DFT results

At the PET-MAD-S 1.6 (machine-learned potential) level, monoclinic KScMg2F8 (#8) (remark: without LO-TO splitting) shows a top zone-centre optical mode of 619 cm-1.
At the PBEsol level, orthorhombic ordered AlP0.25As0.75 (#38) shows a unit-cell edge length a of 3.985 angstrom, a cell length b of 7.965 angstrom, a unit cell dimension c of 11.25 angstrom, a mass density of 3.381 g/cm3, an average distance from each atom to its closest neighbor of 2.419 angstrom and a min. Al–1NN distance of 2.393 angstrom.
At the r2SCAN level, trigonal MgZnPI (#156) (at 2 GPa) shows an electron effective mass of 0.22 m0.
At the PBE+U level, trigonal Na2Li2V5O12 (#147) shows a total magnetic moment per atom of 0.2 Bohr magnetons per atom.
According to Tersoff (force field), alpha-quartz SiO2 (#154) (+1% biaxial strain in the (0001) plane) has a strain energy of 0.885 meV atom⁻¹ and an avg. in-plane stress (+ = tension) of 1.043 GPa.
At the LDA level, monoclinic Ga5AlN6 (#8) shows a calculated band-gap energy of 2.1 eV.
At the PBEsol level, trigonal ordered Sn0.5Si1.5Ge3Pb (#157) (-0.8% biaxial strain in the (0001) plane) shows an average volume per atom of 25 Å³/atom.
According to HSE06@PBE, orthorhombic Sr3AlAs3 (#64) (-1.5% uniaxial strain along [100]) has a calculated band-gap energy of 1.7 eV.
At the PET-OMat-S (machine-learned potential) level, CoIn2TiN4 (P-6m2) shows a B0 of 134 GPa.
At the PBEsol level, rhombohedral ordered GeTe0.5Se0.5 (#160) shows a unit-cell edge length a of 4.047 angstrom, a unit cell dimension c of 40.60 angstrom, a mass density of 6.087 g/cm3, an average distance from each atom to its closest neighbor of 2.748 angstrom, a min. Ge–1NN distance of 2.682 angstrom and a longest Ge–X distance (X = first-shell neighbor) of 3.098 angstrom.
According to HSE06@PBE, rhombohedral B6N5P (#146) has a calculated Eg (direct) of 5.156 eV.
At the PBE level, orthorhombic MnFePtNi (#47) (+2.25% shear strain between [100] and [010]) shows a D(E) averaged from about 0.4 eV below to about 0.4 eV above EF of 0.878 states/eV per atom and a maximum local spin moment of 3.098 Bohr magnetons.
At the r2SCAN level, tetragonal ordered Cd0.5Hg0.5Se (#115) (+1% biaxial strain in the (001) plane) shows a strain energy of 0.639 meV atom⁻¹ and an avg. in-plane stress (+ = tension) of 0.384 GPa.
At the r²SCAN+D3(BJ) level, hexagonal B2NP (#187) (at 1 GPa) shows an average volume per atom of 13 Å³/atom.
At the HSE06 level, trigonal ordered HgS0.5Se0.5 (#156) shows a calculated band-gap energy of 0.0 eV.
According to PBEsol, monoclinic H4FeO2Cl2 (#12) has a maximum local spin moment of 3.276 Bohr magnetons.